First-principles data

Compound & Symmetry & System & Functional & Remark & Electron affinity [eV] & observed \\
\hline
Ti2S3Se & Cm & sheet, 2 layers & LDA & doubtful & 6.0 & - \\
tin dioxide (SnO2) & - & 2D slab & HSE06 & - & 5.4 & - \\
Si2CGe & Pmn21 & (100) slab, film 8.6 angstroms in thickness & RPBE & - & 4.3 & - \\
Cs4RhCuC4 (cesium rhodium copper carbide) & P-3m1 & (11-20) slab, film 11.2 angstroms in thickness & LDA & - & 0.9 & - \\
tin monoxide (SnO) & Pnma & 2D slab, 1-layer slab & HSE06 & - & 2.6 & SnO (P4/nmm): electron affinity 3.8 eV (printed film about 4 nm thick, UPS) \\
Si2GeSn & R3m & (11-20) slab, 4.1-Å-thick slab passivated with hydrogen & PBEsol & - & 3.1 & - \\
ZnSn3O4 (zinc tin oxide) & I4mm & 2D slab, number of layers: 3 & r2SCAN+D3(BJ)-ATM & doubtful & 3.9 & - \\
Al2SeS & R3m & 2D slab, 1-layer slab & PBE+D3(BJ) & doubtful & 3.9 & - \\
AsPTe3 & C2/m & 2D slab, 1-layer slab & PBE+D3(BJ) & - & 4.0 & - \\
LiYS2 (lithium yttrium sulfide) & R-3m & (11-20) slab, film 7.7 angstroms in thickness & HSE06@PBE & - & 2.4 & - \\
PbSiN2 & P3m1 & 2D slab, 1-layer slab & PBE+D3(BJ) & doubtful & 4.6 & - \\
InAl2P3 (indium aluminum phosphide) & - & (010) slab, thickness ≈ 12 Å, indexed as {110} in the underlying cubic cell, N substituted for the outermost P & PBE+D3(BJ) & - & 4.3 & - \\